Within DD-PBE0 on HSE06 geometries, copper on the gallium site in monoclinic gallia (charge 0, spin 1, on the Ga site with 6 O at a mean 2.00 Å, about Cs symmetry, nucleus: Cu with 6 O at 1.94 to 2.05 Å, part of the defect and with the most spin) (remark: transition-metal guests' couplings missed their lab check; the orbital term is left out, and may be large) is found to have a dipolar ⁶³Cu hyperfine coupling A_dip (A∥ = A_iso + 2A_dip) of -14.8 MHz.